First-principles data

a-InGaO (In:Ga = 1:5), O atom (bonded to 1 In and 2 Ga at 1.84 to 2.13 Å), quenched sample no. 2, free of defects; r2SCAN with semicore states (remark: such values missed their lab check; a learned potential made the glass); C_Q(¹⁷O) 5.42 MHz
intermetallic ZrBe5 (P6/mmm), geometry optimized at the r²SCAN level; PBEsol + Boltzmann transport with a constant mean free path (remark: not checked against measurements); Δρ⊥/ρ0 (orbital, averaged over three axes, Bλ = 100 T·nm) 1.9 %; Δρ⊥/ρ0 (orbital, averaged over three axes, Bλ = 1000 T·nm) 78 %; longitudinal orbital MR (three-axis average, field × mean free path = 100 T nm) 0.48 %; longitudinal orbital MR (three-axis average, field × mean free path = 1000 T nm) 6.3 %